Simulation summary

Compound & Space group & Functional & Remark & Spin polarisation near the Fermi level [%] & Largest spin moment on one atom [μB] \\
\hline
intermetallic Rh$_7$Ni & Fm$\bar{3}$m & LDA & doubtful: the smearing may have much effect on the result & -0.17 & 0.109 \\